First-principles data

NbRu2Al in Fm-3m, neutral Nb-on-Al antisite, 32-atom cell | DFT-PBE | mean radial shift ⟨Δr⟩ of the defect's first neighbours (negative if inward): 0.006 Å | displacement d_max of the most displaced host atom: 0.038 Å